Simulation summary

At the DD-PBE0 level, vacant O site in amorphous In–Ga–Zn oxide (In:Ga:Zn = 5:1:6) (Fermi level at the conduction band minimum, against ½O2) (remark: a learned potential made the glass; not checked against measurements) shows a sample-to-sample standard deviation of the lowest-energy-site formation energy, charge state +2 of 0.36 eV and a sample-to-sample standard deviation of the lowest-energy-site formation energy, charge state 0 of 0.20 eV.

At the HISS level, vacant O site in amorphous In–Ga–Zn oxide (In:Ga:Zn = 3:1:1) (Fermi level at the conduction band minimum, against ½O2) (remark: a learned potential made the glass; not checked against measurements) shows a sample-to-sample standard deviation of the lowest-energy-site formation energy, charge state +2 of 0.41 eV and a sample-to-sample standard deviation of the lowest-energy-site formation energy, charge state 0 of 0.12 eV.

According to DD-PBE0, low-density amorphous InGaZnO$_{4}$ (5.24 g/cm³) with an O vacancy (Fermi level at the conduction band minimum, against ½O2) (remark: a learned potential made the glass; not checked against measurements) has a sample-to-sample standard deviation of the lowest-energy-site formation energy, charge state +2 of 0.32 eV and a sample-to-sample standard deviation of the lowest-energy-site formation energy, charge state 0 of 0.19 eV.

According to HSE06 hybrid DFT, H interstitial in an amorphous Ga-Zn mixed oxide (Ga:Zn = 1:2 by moles of metal) (Fermi level at the conduction band minimum, against ½H2) (remark: a learned potential made the glass; not checked against measurements) has a sample-to-sample standard deviation of the lowest-energy-site formation energy, charge state +1 of 0.22 eV and a standard deviation of the per-sample minimum formation energy over sites for q = -1 (non-hydride configurations excluded at q = -1) of 0.26 eV.

According to HISS, H interstitial in an amorphous In-Zn mixed oxide (In:Zn = 5:1 by moles of metal) (Fermi level at the conduction band minimum, against ½H2) (remark: a learned potential made the glass; not checked against measurements) has a sample-to-sample standard deviation of the lowest-energy-site formation energy, charge state +1 of 0.06 eV and a standard deviation of the per-sample minimum formation energy over sites for q = -1 (non-hydride configurations excluded at q = -1) of 0.10 eV.

At the DD-PBE0 level, O vacancy in amorphous In–Zn–O with a cation ratio In:Zn of 1:2 (Fermi level at the conduction band minimum, against ½O2) (remark: a learned potential made the glass; not checked against measurements) shows a sample-to-sample standard deviation of the lowest-energy-site formation energy, charge state +2 of 0.28 eV and a sample-to-sample standard deviation of the lowest-energy-site formation energy, charge state 0 of 0.25 eV.

At the r2SCAN meta-GGA level, vacant O site in amorphous In–Ga–Zn oxide (In:Ga:Zn = 2:1:1) (Fermi level at the conduction band minimum, against ½O2) (remark: a learned potential made the glass; not checked against measurements) shows a sample-to-sample standard deviation of the lowest-energy-site formation energy, charge state +2 of 0.09 eV and a sample-to-sample standard deviation of the lowest-energy-site formation energy, charge state 0 of 0.28 eV.

At the HISS level, interstitial H in amorphous In-Ga-Zn oxide (In:Ga:Zn = 5:1:3) (Fermi level at the conduction band minimum, against ½H2) (remark: a learned potential made the glass; not checked against measurements) shows a sample-to-sample standard deviation of the lowest-energy-site formation energy, charge state +1 of 0.13 eV and a standard deviation of the per-sample minimum formation energy over sites for q = -1 (non-hydride configurations excluded at q = -1) of 0.33 eV.

According to HSE06 (relaxed in HSE06), an O vacancy in amorphous In-Ga oxide (In:Ga = 1:5) (Fermi level at the conduction band minimum, against ½O2) (remark: a learned potential made the glass; not checked against measurements) has a sample-to-sample standard deviation of the lowest-energy-site formation energy, charge state +2 of 0.17 eV and a sample-to-sample standard deviation of the lowest-energy-site formation energy, charge state 0 of 0.20 eV.

At the HSE06 (relaxed in HSE06) level, O vacancy in amorphous Ga–Zn–O with a cation ratio Ga:Zn of 5:1 (Fermi level at the conduction band minimum, against ½O2) (remark: a learned potential made the glass; not checked against measurements) shows a sample-to-sample standard deviation of the lowest-energy-site formation energy, charge state +2 of 0.25 eV and a sample-to-sample standard deviation of the lowest-energy-site formation energy, charge state 0 of 0.18 eV.

According to DD-PBE0, vacant O site in amorphous In–Ga–Zn oxide (In:Ga:Zn = 2:1:2) (Fermi level at the conduction band minimum, against ½O2) (remark: a learned potential made the glass; not checked against measurements) has a sample-to-sample standard deviation of the lowest-energy-site formation energy, charge state +2 of 0.11 eV and a sample-to-sample standard deviation of the lowest-energy-site formation energy, charge state 0 of 0.18 eV.

At the r2SCAN meta-GGA level, H interstitial in an amorphous In-Zn mixed oxide (In:Zn = 2:1 by moles of metal) (Fermi level at the conduction band minimum, against ½H2) (remark: a learned potential made the glass; not checked against measurements) shows a sample-to-sample standard deviation of the lowest-energy-site formation energy, charge state +1 of 0.17 eV and a standard deviation of the per-sample minimum formation energy over sites for q = -1 (non-hydride configurations excluded at q = -1) of 0.17 eV.

At the HSE06 (relaxed in HSE06) level, O vacancy in amorphous In–Zn–O with a cation ratio In:Zn of 1:1 (Fermi level at the conduction band minimum, against ½O2) (remark: a learned potential made the glass; not checked against measurements) shows a sample-to-sample standard deviation of the lowest-energy-site formation energy, charge state +2 of 0.25 eV and a sample-to-sample standard deviation of the lowest-energy-site formation energy, charge state 0 of 0.19 eV.

According to DD-PBE0, H at an interstitial site in amorphous In-Ga-Zn oxide (In:Ga:Zn = 1:2:1 at. ratio) (Fermi level at the conduction band minimum, against ½H2) (remark: a learned potential made the glass; not checked against measurements) has a sample-to-sample standard deviation of the lowest-energy-site formation energy, charge state +1 of 0.18 eV and a standard deviation of the per-sample minimum formation energy over sites for q = -1 (non-hydride configurations excluded at q = -1) of 0.32 eV.

At the HSE06 hybrid DFT level, O vacancy in amorphous Ga–Zn–O with a cation ratio Ga:Zn of 2:1 (Fermi level at the conduction band minimum, against ½O2) (remark: a learned potential made the glass; not checked against measurements) shows a sample-to-sample standard deviation of the lowest-energy-site formation energy, charge state +2 of 0.31 eV and a sample-to-sample standard deviation of the lowest-energy-site formation energy, charge state 0 of 0.15 eV.

According to DD-PBE0, H interstitial in an amorphous In-Ga mixed oxide (In:Ga = 1:1 by moles of metal) (Fermi level at the conduction band minimum, against ½H2) (remark: a learned potential made the glass; not checked against measurements) has a sample-to-sample standard deviation of the lowest-energy-site formation energy, charge state +1 of 0.10 eV and a standard deviation of the per-sample minimum formation energy over sites for q = -1 (non-hydride configurations excluded at q = -1) of 0.17 eV.